Mo(HBr)(NH)Br adsorbed on Mo/N-terminated β-Mo2N(001)
functional: optB88-vdW//rev-vdW-DF2
remark: the same calculation in rev-vdW-DF2 missed its lab check; the program warned about an electronic state
ΔEf [Mo(s), HBr(g), NH3(g), H2(g) reference]: -2.37 eV

cleavage of surface-bound acetylacetonate into adsorbed CH3C(O)CHC(CH2)O and one hydrogen adatom on the (10-15) face of Ru, acac: acetylacetonate
functional: rev-vdW-DF2
remark: not checked against measurements
ΔE_rxn (species adsorbed separately): -0.31 eV

an O vacancy in amorphous InGaZnO4, 168-atom sample no. 7
functional: HISS + transition-state theory with r2SCAN prefactors
remark: a learned potential made the glass; not checked against measurements; corrected for the glass's own relaxation
Arrhenius Ea of defect diffusivity D, charge +2, 100–400 °C: 1.77 eV
log10 of the diffusion prefactor in cm²/s (charge +2, 100 to 400 °C): -0.8

hydroxylated α-Al2O3(0001), with 15.3 bridging OH per nm², reaction OH* + aniline → NHPh* + H2O (surface group's replacement), 1.37 nm² cell
functional: r2SCAN+rVV10
remark: the product isn't quite the equation's
product-state bond length of the newly formed Al–N bond: 1.83 angstrom

amorphous oxide with a metal composition of In:Ga:Zn = 2:1:2, O atom (bonded to 1 In, 1 Ga and 1 Zn at 1.82 to 2.10 Å), defect-free, melt-quenched sample 1
functional: r2SCAN
remark: such values missed their lab check; a learned potential made the glass
¹⁷O quadrupolar coupling constant C_Q: 4.00 MHz
EFG asymmetry parameter η: 0.63

alpha-quartz SiO2, phosphorus on the silicon site (P_Si), charge 0, spin 1/2, about C2 symmetry, nucleus: O with 1 P at 1.59 Å and 1 Si at 1.63 Å, 1.59 Å from the atom with the most spin, mean of 2 alike
functional: HSE06
remark: this charge is never the stable one
¹⁷O A-tensor eigenvalue of smallest magnitude: -15.8 MHz
¹⁷O A-tensor eigenvalue of intermediate magnitude: -16.2 MHz
¹⁷O HFC principal value Aii (greatest in magnitude): -29.1 MHz
core-polarization contribution to the ¹⁷O isotropic hyperfine coupling constant: 2.81 MHz

amorphous oxide with a metal composition of In:Ga:Zn = 2:2:1, O atom (bonded to 1 In, 1 Ga and 1 Zn at 1.89 to 2.20 Å), defect-free, melt-quenched sample 2
functional: HSE06 on r2SCAN geometries
remark: such values missed their lab check; a learned potential made the glass
¹⁷O quadrupolar coupling constant C_Q: 3.99 MHz

P_In point defect close to the HfO2/InP(001) interface, In-terminated on the InP side, 3.6 Å into the InP from interface 1, the upper cation-terminated (001) face of InP against HfO2, at a site bonded to 4 P, Fermi level at the VBM of InP, against black P and tetragonal In
functional: HSE06
remark: one site in one model; a hybrid's energy for a metal is a doubtful reference; not checked against measurements
defect formation energy in charge state 0: 2.55 eV

Sn(NMe2)4 adsorbed on a free sheet of graphene, associative (non-dissociative) adsorption at 0.77 nm⁻²
functional: rev-vdW-DF2//r2SCAN+rVV10
remark: not checked against measurements
Ead (negative values indicate attraction to the surface): -0.66 eV

gas-phase dissociative ionization e⁻ + BH2Et → BHEt + H⁺ + 2 e⁻
functional: B2GP-PLYP-D3(BJ)//ωB97X-D3(BJ)
remark: not checked against measurements
0 K thermochemical threshold energy: 17.93 eV

hydroxylated monoclinic ZrO2(-111) with 4.5 bridging OH/nm², reaction O-Zr(NMe2)3* → O-Zr(NMe2)(NMeCH2)* + HNMe2 (hydrogen transfer between ligands; following O-H* + Zr(NMe2)4 → O-Zr(NMe2)3* + HNMe2; the grafted Zr is bonded to two O of the surface), cell cross-section 1.33 nm² parallel to the surface
functional: r2SCAN+rVV10
Bader partial charge of the reacting zirconium atom at the transition state: 2.41 e
Bader partial charge of the reacting nitrogen atom at the transition state: -1.21 e
Bader partial charge of the reacting carbon atom at the transition state: -0.03 e
Bader partial charge of the reacting hydrogen atom at the transition state: 0.28 e

reactant complex of the gas-phase ligand exchange RuOF4 + SiH3N(CH3)2 → RuO(N(CH3)2)F3 + SiH3F, spin multiplicity 1
functional: ωB97M-V//ωB97X-D3(BJ)
remark: not checked against measurements
enthalpy minus the summed enthalpies of the isolated reactants, all at 298 K: -100.4 kJ mol⁻¹

gaseous Si(NEt2), name: (diethylamido)silicon
functional: ωB97M-V//ωB97X-D3(BJ)
remark: not checked against measurements; a ground state's spin is unsure; more diffuse functions might bind the anion more
electron affinity E(optimized neutral) − E(optimized anion): 0.07 eV
vertical detachment energy of the anion: 0.14 eV

Hf(OEt)4 adsorbed on 4H-SiC(0001), with one OH on each top Si atom, coverage 0.56 per nm², reacted: HfC8H21O4 (with H from the surface, on O)
functional: r2SCAN+rVV10
remark: not checked against measurements; an idealized termination; counts from the monomer, though the vapour can be largely dimers; other products may be lower
E_ads for reactive adsorption from the gas phase (negative if exothermic): -1.98 eV

H adlayer on the Si-terminated t-WSi2(112) surface, 1.24 nm² of surface per periodic cell
functional: rev-vdW-DF2
surface work function at 16.9 adsorbates/nm²: 4.91 eV
mean Bader partial charge summed over each adsorbate, at 16.9 adsorbates per square nanometer: -0.54 e

ZrCl4 adsorbed on bare bixbyite In2O3(111), coverage 0.56 per nm², intact
functional: ωB97M-V//r2SCAN+rVV10
remark: not checked against measurements; partly dissociated, with a bond stretched by over 18%; at best metastable, as a reacted form is lower in r2SCAN+rVV10
Ead (negative values indicate attraction to the surface): -3.03 eV

gas-phase dissociative ionization e⁻ + Hf(MeCp)(NMe2) → Hf(MeCp) + NMe2⁺ + 2 e⁻
functional: B2GP-PLYP-D3(BJ)//ωB97X-D3(BJ)
remark: not checked against measurements; a ground state's spin is unsure; spin-contaminated; the ion is taken intact, though it has a lower isomer
0 K thermochemical threshold energy: 12.78 eV

capture of a free electron by vapor-phase ScH2(OH) with dissociation to ScH2⁻ + OH
functional: CCSD(T)//ωB97X-D3(BJ)
remark: not checked against measurements
0 K thermochemical threshold energy: 5.01 eV

SiCl3* on Rh(111)
functional: r2SCAN+rVV10//rev-vdW-DF2
remark: the same calculation in rev-vdW-DF2 missed its lab check; the slab's lower magnetic state isn't used
formation energy relative to HCl(g), SiH4(g) and H2(g): -4.64 eV

inward diffusion of N at the Si-terminated IrSi(011) surface, axes b < a < c, 1.3 N atoms/nm², from its most stable site on the surface to that up to 2.15 Å deep
functional: r2SCAN+rVV10 on rescaled rev-vdW-DF2 geometries
remark: not checked against measurements; a whole plane shifted sideways, so it may depend on the slab's size
Ea (overall, without ZPE): 2.09 eV

wurtzite ZnO (P63mc), Sn on Zn's site next to a vacancy of Zn, charge +1, spin 1/2, about C1 symmetry, nucleus: O with 4 Zn at 1.96 to 1.99 Å, 3.0 Å from the atom with the most spin
functional: PBEsol on HSE06 geometries
a_iso(¹⁷O): -1.72 MHz
¹⁷O axial hyperfine parameter b with A∥ = a + 2b: -7.29 MHz
¹⁷O CQ: -0.69 MHz
spin-up minus spin-down electron count in the atom's Voronoi cell: 0.043 electrons

vacuum-separated HfO2 (201) slab containing 3 cation planes and constructed from the antipolar orthorhombic structure (space group Pbca), clean slab, indexed to a 10.0 × 5.2 × 5.0 Å bulk cell
functional: one-shot HSE06 on r2SCAN+rVV10 orbitals and geometries
remark: not checked against measurements
bulk energy of the parent phase with respect to monoclinic P21/c bulk: 56.9 meV per cation

diamond cubic Si (Fd-3m, No. 227), tin–nitrogen complex (Sn_Si–N_Si), q = 0, C3v
functional: PBEsol at r2SCAN's lattice
mean N–Si distance over 3 neighbors of the defect N atom in a 64-site cell with one k-point: 1.930 angstrom

regular Al-O bond near the interface of Al2O3 on Ga-terminated GaAs(001), 1.2 Å into the amorphous Al2O3 from interface 1, the upper cation-terminated (001) face of GaAs against Al2O3, total charge 0, reaction: Al-O + H2O → Al-OH + H-O
functional: r2SCAN+rVV10
remark: one path at one site in one model; not checked against measurements
EIS relative to neutral site + H2O(g): -0.87 eV
energy of the transition state with respect to the neutral site plus free H2O: 0.15 eV
relative energy of the final state (zero: separated neutral site and H2O gas molecule): 0.06 eV

polar orthorhombic (Pca21) ZrO2 with Ge on 6.25% of the cation sites, 0% biaxially strained (111) film, disorder represented by a single Zr30Ge2O64 SQS, concerted polarization flip, polar and spacer layers exchanging roles
functional: PBEsol
remark: not checked against measurements
energy barrier for polarization reversal: 18.2 meV per formula unit
energy of the switched state relative to the initial state, with the dopant sites unchanged: 0.0 meV per formula unit
spontaneous polarisation along c, taken as half the switched charge: 45.1 μC/cm2

baddeleyite-type (P21/c) HfO2 with 12.5% V substitution and 3.12% charge-compensating vacancies, both as a share of cation sites, fully relaxed Hf27V4O64 supercell, one special quasi-random structure
functional: LDA
remark: not checked against measurements
shortest cell edge in the pseudocubic setting: 5.013 angstrom
intermediate pseudocubic lattice parameter: 5.082 angstrom
maximum pseudocubic lattice parameter: 5.247 angstrom

amorphous In-Ga-Zn oxide (In:Ga:Zn = 1:3:2), O atom (bonded to 1 In, 1 Ga and 1 Zn at 1.85 to 2.05 Å), defect-free, quenched sample 4
functional: r2SCAN with semicore states
remark: such values missed their lab check; a learned potential made the glass
¹⁷O quadrupolar coupling constant C_Q: 5.81 MHz

gas-phase dissociative electron attachment e⁻ + Hf(MeCp)2Me(OMe) → Hf(MeCp)2(OMe) + CH3⁻
functional: r2SCAN-D4//ωB97X-D3(BJ)
remark: not checked against measurements
0 K thermochemical threshold energy: 2.70 eV

isolated neutral Na–W diatomic system, lowest-energy state found, with respect to the isolated atoms
functional: scalar-relativistic LDA
remark: not checked against measurements
pair potential V(r) at r = 0.25 Å: 7751.0 eV
pair potential V(r) at r = 0.3 Å: 4943.1 eV
pair potential V(r) at r = 0.35 Å: 3282.7 eV
pair potential V(r) at r = 0.4 Å: 2272.2 eV
pair potential V(r) at r = 0.45 Å: 1621.5 eV
pair potential V(r) at r = 0.5 Å: 1177.7 eV

gaseous SiCl3(NSi2H6), name: trichloro(disilylamino)silane
functional: ωB97M-V//ωB97X-D3(BJ)
energy change of the cation on relaxation from the neutral geometry: -0.62 eV

BaSnO3 crystallized in a perovskite lattice, epitaxial (001) film, 0% in-plane biaxial strain, I4/mcm symmetry, axes apc ≤ bpc
functional: LDA
remark: the same calculation in r2SCAN+rVV10 missed its lab check; its symmetry isn't settled; r2SCAN+rVV10 missed a lab check of how strain shifts anatase's soft mode
soft-mode frequency (E ∥ a): 131 1/cm
soft phonon frequency for polarization along b: 130 1/cm
soft-mode frequency along the c axis: 130 1/cm
soft-mode fraction of the ionic dielectric constant along a: 0.36
fraction of the b-axis ionic permittivity due to the soft mode: 0.37
c-axis soft-mode contribution normalized to the c-axis ionic dielectric constant: 0.37

gaseous In(CF3)3, name: tris(trifluoromethyl)indium
functional: PBE0-D3(BJ)//ωB97X-D3(BJ)
remark: not checked against measurements
vertical IP: 10.81 eV
IP_ad: 9.45 eV
electron affinity (vertical): 1.42 eV
electron affinity E(optimized neutral) − E(optimized anion): 2.34 eV
vertical detachment energy of the anion: 3.40 eV